DFT results

Q: What does LDA give for CsScMo2O8 (P-3m1, #164) (remark: doubtful: it includes the strain energy of another functional's geometry)?
A: The formation energy is -2.69 eV per atom.

Task: estimate the PBEsol result for TiVMo6N8 (P-3m1, #164).
Answer: density 8.509 g/cm³, mean distance to the nearest neighbour 2.127 Å, lattice constant a 5.641 Å, lattice constant c 5.569 Å, mean distance from Ti to its 6 nearest neighbours 2.127 Å and mean distance from V to its 6 nearest neighbours 2.109 Å

Q: What does r²SCAN give for the (11-20) surface of MgCdSe2 (R3m, #160) (film thickness 8.5 Å)?
A: The ionization energy is 6.32 eV.

Task: estimate the r²SCAN result for NbSnS2 (P63/mmc) (remark: doubtful).
Answer: density of states within about 0.4 eV of the Fermi level 0.346 states/eV per atom

Task: estimate the r²SCAN result for Cu_Pd in PdSe2 (Pa-3, #205) (1 in every 8 substituted).
Answer: substitution energy 0.41 eV

Q: What does PBEsol give for the (11-20) surface of Ga2AlN3 (P3m1, #156) (film thickness 9.5 Å)?
A: The ionization energy is 5.77 eV.

Task: estimate the PBE+D3(BJ) result for Vac_Zr^{0} in ZrTiS4 (P-3m1, #164) ((0001) biaxial strain ε = +1%, 24-atom cell, relative to the pure elements).
Answer: formation energy 9.05 eV

Task: estimate the PBE result for a (111) film of Fe3Ga (slab thickness of about 8 Å).
Answer: magnetic moment 1.80 μB per atom

Task: estimate the r²SCAN result for the (11-20) surface of Mg2ZnO3 (P-3m1, #164) (film thickness 4.5 Å).
Answer: electron affinity 3.44 eV

Task: estimate the r²SCAN result for the (100) surface of WMo3C4 (Imm2, #44) (film thickness 5.8 Å) (remark: doubtful: it includes the strain energy of another functional's geometry).
Answer: surface energy 3.70 J/m²

Task: estimate the WC result for the (111) surface of vacancy-ordered double perovskite Rb2TiCl6 (Fm-3m) (11.8 Å film).
Answer: surface energy 0.08 J/m²

Task: estimate the PBE result for a neutral Mo-on-Te antisite (site 1 of 2) in Mo2SSeTe2 (P3m1) (24-atom cell).
Answer: net spin moment of the cell 2 μB and largest spin moment on one atom 1.271 μB

Q: What does LDA give for Bi_Fe^{0} in R-phase BiFeO3 (30-site supercell)?
A: The net spin moment of the cell is 5 μB and the largest spin moment on one atom is 3.910 μB.

Task: estimate the RPBE result for MnP-type NiGe.
Answer: formation energy -0.21 eV per atom

Q: What does PBE give for FeNi3ZnAl3 (P4mm, #99)?
A: The elastic constant C33 is 215.0 GPa, the elastic constant C44 is 114.8 GPa, the Poisson's ratio (Hill average) is 0.295, the longitudinal speed of sound in a polycrystal is 6.350 km/s, the transverse speed of sound in a polycrystal is 3.426 km/s and the elastic Debye temperature is 497.2 K.

Q: What does PBEsol give for Si substituting for Al (site 1 of 3) in GaAl3As4 (R3m) (8.33% Si)?
A: The lattice constant a is 4.017 Å, the lattice constant c is 39.19 Å, the mean distance from the doped site to its 4 nearest neighbours is 2.425 Å and the change in volume per atom is -0.205 %.

Task: estimate the PBEsol result for the (11-20) surface of CdHgSSe (R3m, #160) (film thickness 4.2 Å).
Answer: ionization energy 5.60 eV

Task: estimate the r²SCAN+SOC result for a neutral S-on-Sn antisite (next to 3 S and 3 Se) in a sheet of Sn2PtS3Se3 (27-atom cell, from the pure elements) (remark: doubtful: it includes the strain energy of another functional's geometry).
Answer: formation energy 2.89 eV

Q: What does PBE+D3(BJ) give for a sheet of HfSeTe (P3m1) (3 layers)?
A: The cleavage energy is 0.48 J/m².

Q: What does PBE give for P_C in Cr4GaAlC2 (P-6m2, #187) (25% P doping) (remark: doubtful)?
A: The largest spin moment on one atom is 1.380 μB.

Q: What does PBEsol give for C_N (site 2 of 2) in AlSc2N3 (Immm, #71) (16.7% C doping) (remark: doubtful)?
A: The net spin moment of the cell is 0.002 μB and the largest spin moment on one atom is 0.001 μB.

Task: estimate the PBE+D3(BJ) result for NaAgN2O4 (Cm).
Answer: computed widest gap near the Fermi level 1.816 eV and computed gap between filled and empty levels 1.816 eV

Q: What does optB88-vdW give for Co_Ru in orthorhombic RuB2 (1 in every 16 substituted)?
A: The density of states within about 0.4 eV of the Fermi level is 0.269 states/eV per atom.

Q: What does r²SCAN give for PtAu (P-6m2, #187)?
A: The computed band gap is 0.00 eV.
Experiment gives Au0.5Pt0.5 (alloy) a band gap of 0 eV (metallic, no gap).

Task: estimate the PBEsol result for the (110) surface of Ni2AuSn (Fm-3m, #225) (film thickness 4.3 Å).
Answer: mean distance to the nearest neighbour 2.579 Å, distance between the film's outermost nuclei 2.595 Å and shortest distance between two atoms 2.573 Å

Task: estimate the PBE result for the (110) surface of B2 TiRu (Pm-3m, #221) (film thickness 6.5 Å).
Answer: work function 4.55 eV

Task: estimate the PET-OMat-S (machine-learned potential) result for the (001) surface of PdNiSi2 (P2_1/m, #11) (film thickness 11.8 Å).
Answer: surface energy 1.42 J/m²

Task: estimate the PBE result for the (001) surface of MgHf2O5 (Cmcm) (15.7 Å film).
Answer: electron affinity 1.83 eV

Q: What does PBE give for the (110) surface of AgO4I (I-42m, #121) (film thickness 3.7 Å)?
A: The surface energy is 0.10 J/m².

Q: What does PBE0 give for Al_Si in willemite-II Si3N4 (I-43d, #220) (16.7% Al doping)?
A: The computed gap between filled and empty levels is 0.000 eV and the largest spin moment on one atom is 0.112 μB.

Q: What does r²SCAN+rVV10 give for Vac_Te^{0} (site 3 of 3) in Mo2SeTe3 (P3m1, #156) (24-site supercell) (remark: doubtful)?
A: The net spin moment of the cell is 0.125 μB and the largest spin moment on one atom is 0.048 μB.

Q: What does PBE give for the (110) surface of Y2Sc2InN5 (I4/mmm, #139) (film thickness 7.1 Å)?
A: The electron affinity is 2.92 eV.